Calculated properties

At the r2SCAN+rVV10 level, the reaction Si-O + NH3 → Si-NH2 + H-O of one molecule with one Si-O bond in Si27C18O45H54 supercell representing low-k OSG (SiCOH) with 2 terminal methyls per 3 Si (a single typical 1.61 Å bond between the attacked Si (bound to 4 O) and the leaving O (bound to 2 Si, bond angle 139°)) (remark: this method missed its lab check on reaction energies; the glass is a bond-switching model) shows a Gibbs energy of reaction Δ_rG (25 °C, all partial pressures 1 bar) of 1.22 eV, a Gibbs energy of reaction Δ_rG (400 °C, all partial pressures 1 bar) of 1.82 eV and a Gibbs energy of reaction Δ_rG (900 °C, all partial pressures 1 bar) of 2.56 eV.

At the r2SCAN+rVV10 level, the reaction Si-Si + HF → Si-F + H-Si of one molecule with one Si-Si bond in hydrogenated amorphous silicon (a-Si:H) containing 10% hydrogen (H12Si108 supercell) (one site selected for a low TS, d(Si–Si) = 2.49 Å, neighbors: 4 Si (attacked atom), 4 Si (leaving atom), angles to the bond at the leaving atom = 82°, 111°, 132°) (remark: this method missed its lab check on reaction energies; a learned potential made the glass; some cells of the glass have a lower form) shows a Gibbs energy of reaction Δ_rG (25 °C, all partial pressures 1 bar) of -1.23 eV, a Gibbs energy of reaction Δ_rG (400 °C, all partial pressures 1 bar) of -0.67 eV and a Gibbs energy of reaction Δ_rG (900 °C, all partial pressures 1 bar) of 0.05 eV.

At the r2SCAN+rVV10 level, the reaction Si-CH3 + HCl → Si-Cl + CH4 of one molecule with one Si-CH3 bond in amorphous SiCN:H with a hydrogen content of 39 at.% (simulation cell Si36N22C28H54) (one bond selected for low E_TS, r = 1.87 Å, θ(Si–C–X) = 111°/111°/112°, nearest neighbors of attacked Si: 1 N and 3 C, of leaving C: 3 H and 1 Si) (remark: this method missed its lab check on reaction energies; the glass is a bond-switching model) shows a G(products) − G(reactants) at 25 °C with the by-product in the gas phase and each gas at 1 bar of -1.21 eV, a G(products) − G(reactants) at 400 °C with the by-product in the gas phase and each gas at 1 bar of -1.17 eV and a G(products) − G(reactants) at 900 °C with the by-product in the gas phase and each gas at 1 bar of -1.08 eV.

At the r2SCAN+rVV10 level, the reaction Si-N + NH3 → Si-NH2 + H-N of one molecule with one Si-N bond in a-Si2N2O (one bond of length 1.87 Å, chosen for low product energy, between the attacked Si (bound to 1 O and 3 N) and the departing N (bound to 3 Si, at 89° and 153° to the bond)) (remark: this method missed its lab check on reaction energies; a learned potential made the glass) shows a Gibbs energy of reaction Δ_rG (25 °C, all partial pressures 1 bar) of -0.57 eV, a Gibbs energy of reaction Δ_rG (400 °C, all partial pressures 1 bar) of 0.06 eV and a Gibbs energy of reaction Δ_rG (900 °C, all partial pressures 1 bar) of 0.85 eV.

According to r2SCAN+rVV10, the reaction Si-N + H2 → Si-H + H-N of one molecule with one Si-N bond in amorphous Si28B24N54C8H10 cell representing SiBCN with 8 at.% H (one Si–N bond (1.97 Å, chosen for a low saddle-point energy), Si under attack 4-fold coordinated by N, leaving N shared by 1 B and 3 Si at 82°, 106° and 126° to the bond) (remark: this method missed its lab check on reaction energies; the glass is a bond-switching model; this glass's gap and easiest reactions may be those of defects) has a Gibbs energy of reaction Δ_rG (25 °C, all partial pressures 1 bar) of 0.59 eV, a Gibbs energy of reaction Δ_rG (400 °C, all partial pressures 1 bar) of 1.12 eV and a Gibbs energy of reaction Δ_rG (900 °C, all partial pressures 1 bar) of 1.87 eV.

At the r2SCAN+rVV10 level, the reaction Si-N + H2O → Si-OH + H-N of one molecule with one Si-N bond in amorphous silicon nitride with 20 at.% incorporated H (SiN:H, simulated as Si44N62H26) (one bond chosen as representative, 1.71 Å long, coordination 4 N at the attacked Si and 3 Si at the leaving N, angles to the bond at that N 111° and 131°) (remark: this method missed its lab check on reaction energies; the glass is a bond-switching model; other bonds change too; the attacked bond doesn't fully break) shows a Gibbs energy of reaction Δ_rG (25 °C, all partial pressures 1 bar) of 1.63 eV, a Gibbs energy of reaction Δ_rG (400 °C, all partial pressures 1 bar) of 2.30 eV and a Gibbs energy of reaction Δ_rG (900 °C, all partial pressures 1 bar) of 3.17 eV.

At the r2SCAN+rVV10 level, the reaction Al-N + H2 → Al-H + H-N of one molecule with one Al-N bond in amorphous AlN (at one 1.79 Å bond picked for a low product, with the attacked Al bonded to 4 N, and the leaving N to 3 Al at angles of 107° and 136° to the bond) (remark: this method missed its lab check on reaction energies; a learned potential made the glass; other bonds change too; the search is unsure in glasses with a metal; the attacked bond doesn't fully break) shows a Gibbs energy of reaction Δ_rG (25 °C, all partial pressures 1 bar) of -0.38 eV, a Gibbs energy of reaction Δ_rG (400 °C, all partial pressures 1 bar) of 0.14 eV and a Gibbs energy of reaction Δ_rG (900 °C, all partial pressures 1 bar) of 0.84 eV.

At the r2SCAN+rVV10 level, the reaction Zn-O + H2O → Zn-OH + H-O of one molecule with one Zn-O bond in a-InGaZnO4 (for one 1.98 Å bond taken as typical, with O (coordinated to 3 Zn and 1 In, at 86°, 109° and 114° to the bond) displaced from the attacked Zn (4-fold coordinated by O)) (remark: this method missed its lab check on reaction energies; a learned potential made the glass; other bonds change too; the search is unsure in glasses with a metal; the molecule falls apart with no barrier; includes a lasting rearrangement of the glass) shows a Gibbs energy of reaction Δ_rG (25 °C, all partial pressures 1 bar) of 1.25 eV, a Gibbs energy of reaction Δ_rG (400 °C, all partial pressures 1 bar) of 1.90 eV and a Gibbs energy of reaction Δ_rG (900 °C, all partial pressures 1 bar) of 2.73 eV.

At the r2SCAN+rVV10 level, the reaction Y-O + H2O → Y-OH + H-O of one molecule with one Y-O bond in a-Y2O3 (one representative bond of length 2.49 Å between the attacked Y (bound to 5 O) and the departing O (bound to 4 Y, at 102°, 114° and 115° to the bond)) (remark: this method missed its lab check on reaction energies; a learned potential made the glass; other bonds change too; the search is unsure in glasses with a metal; the molecule falls apart with no barrier; the attacked bond doesn't fully break) shows a Gibbs energy of reaction Δ_rG (25 °C, all partial pressures 1 bar) of 1.09 eV, a Gibbs energy of reaction Δ_rG (400 °C, all partial pressures 1 bar) of 1.74 eV and a Gibbs energy of reaction Δ_rG (900 °C, all partial pressures 1 bar) of 2.57 eV.

At the r2SCAN+rVV10 level, the reaction Si-N + HCl → Si-Cl + H-N of one molecule with one Si-N bond in amorphous SiOCN with 11% H (modelled as Si40O40N18C10H14) (at one 1.72 Å bond picked for a low transition state, with the attacked Si bonded to 1 O and 3 N, and the leaving N to 1 H and 2 Si at angles of 116° and 116° to the bond) (remark: this method missed its lab check on reaction energies; the glass is a bond-switching model; the attacked bond doesn't fully break) shows a Gibbs energy of reaction Δ_rG (25 °C, all partial pressures 1 bar) of 0.07 eV, a Gibbs energy of reaction Δ_rG (400 °C, all partial pressures 1 bar) of 0.65 eV and a Gibbs energy of reaction Δ_rG (900 °C, all partial pressures 1 bar) of 1.41 eV.

According to r2SCAN+rVV10, the reaction Al-O + HF → Al-F + H-O of one molecule with one Al-O bond in a-Zr2Al2O7 (single typical site, bond length 1.78 Å, target Al coordination: 5 O, leaving O coordination: 2 Al and 1 Zr, angles to the bond at O: 95°, 136°) (remark: this method missed its lab check on reaction energies; a learned potential made the glass; other bonds change too; the search is unsure in glasses with a metal; the molecule falls apart with no barrier; the attacked bond doesn't fully break; includes a lasting rearrangement of the glass) has a Gibbs energy of reaction Δ_rG (25 °C, all partial pressures 1 bar) of 0.15 eV, a Gibbs energy of reaction Δ_rG (400 °C, all partial pressures 1 bar) of 0.77 eV and a Gibbs energy of reaction Δ_rG (900 °C, all partial pressures 1 bar) of 1.57 eV.

According to r2SCAN+rVV10, the reaction Si-H + H2 → Si-H + H2 of one molecule with one Si-H bond in hydrogenated amorphous silicon carbide (SiC:H) with 42% H (modelled as Si40C44H60) (at one 1.47 Å bond picked for a low transition state, with the attacked Si bonded to 1 H and 3 C, and the leaving H to 1 Si) (remark: this method missed its lab check on reaction energies; the glass is a bond-switching model; an exchange, so it measures only a rearrangement of the glass) has a G(products) − G(reactants) at 25 °C with the by-product in the gas phase and each gas at 1 bar of 0.00 eV, a G(products) − G(reactants) at 400 °C with the by-product in the gas phase and each gas at 1 bar of 0.00 eV and a G(products) − G(reactants) at 900 °C with the by-product in the gas phase and each gas at 1 bar of 0.00 eV.

According to r2SCAN+rVV10, the reaction Si-O + NH3 → Si-NH2 + H-O of one molecule with one Si-O bond in Si28B6P4O75 model of BPSG with three B and two P for every 14 Si (a single typical 1.61 Å bond between the attacked Si (bound to 4 O) and the leaving O (bound to 2 Si, bond angle 150°)) (remark: this method missed its lab check on reaction energies; the glass is a bond-switching model) has a Gibbs energy of reaction Δ_rG (25 °C, all partial pressures 1 bar) of 1.39 eV, a Gibbs energy of reaction Δ_rG (400 °C, all partial pressures 1 bar) of 1.98 eV and a Gibbs energy of reaction Δ_rG (900 °C, all partial pressures 1 bar) of 2.70 eV.

At the r2SCAN+rVV10 level, the reaction Si-C + HF → Si-F + H-C of one molecule with one Si-C bond in bridged organosilica glass (SiCOH) with 25% CH2 and 75% O bridges (simulated as Si32C16O48H32) (attack on Si bonded to 2 O and 2 C, cleaving one 1.87 Å bond to C that carries 2 H and 2 Si, at 107°, 111° and 116° to that bond, site chosen for low product energy) (remark: this method missed its lab check on reaction energies; the glass is a bond-switching model) shows a Gibbs energy of reaction Δ_rG (25 °C, all partial pressures 1 bar) of -1.20 eV, a Gibbs energy of reaction Δ_rG (400 °C, all partial pressures 1 bar) of -0.65 eV and a Gibbs energy of reaction Δ_rG (900 °C, all partial pressures 1 bar) of 0.06 eV.

At the r2SCAN+rVV10 level, the reaction Zr-O + HCl → Zr-Cl + H-O of one molecule with one Zr-O bond in a-ZrO2 (one site selected for a low-lying transition state and product, d(Zr–O) = 1.94 Å, ∠Zr–O–Zr = 150°, attacked Zr with 6 O neighbors, leaving O with 2 Zr) (remark: this method missed its lab check on reaction energies; a learned potential made the glass; other bonds change too; the search is unsure in glasses with a metal; the molecule falls apart with no barrier; includes a lasting rearrangement of the glass) shows a Gibbs energy of reaction Δ_rG (25 °C, all partial pressures 1 bar) of -0.13 eV, a Gibbs energy of reaction Δ_rG (400 °C, all partial pressures 1 bar) of 0.49 eV and a Gibbs energy of reaction Δ_rG (900 °C, all partial pressures 1 bar) of 1.28 eV.